DFT results

With r2SCAN+rVV10, we obtain for the reaction OH* → O* + H* (ligand's decomposition on a metal; following H2O → OH* + H) on uncovered Cu(111) surface (lateral cell area of 0.88 nm²) a d(O–H) at the TS (bond cleaved) of 1.50 Å and a lower bound on the size of the imaginary frequency along the reaction coordinate at the TS of 1122 1/cm.